Calculated properties

1. GaSe, two-dimensional crystal, uniaxial Δa/a_0 = +1.5% at fixed transverse dimensions, with a the shortest lattice vector: r²SCAN conduction band minimum below the vacuum level 3.74 eV